Ru$_4$HfNbSi$_4$ (P4/mmm, tetragonal) / BLYP / N(E) within ~0.2 eV of E$_F$ 0.651 states/eV per atom